Q: What does r²SCAN give for GeSiON<sub>2</sub> [Cm, no. 8]?
A: The magnetic moment per atom is 0.00 Bohr magnetons per atom.

Task: estimate the PBE result for ZrInS<sub>2</sub> [R-3m, no. 166].
Answer: magnetic moment per atom 0.00 Bohr magnetons per atom